Simulation summary

compound	theory	remark	activation barrier from the separately adsorbed reactants [eV]
the reaction N2H4* + Br* → NH2NH* + HBr* on N/Ti-terminated TiN(100)	r2SCAN+rVV10//rev-vdW-DF2	the same calculation in rev-vdW-DF2 missed its lab check; freeing the products takes more than this barrier; a lower minimum lies just before the saddle; only an estimate, as no saddle converged; a reactant or product has no intact minimum	1.64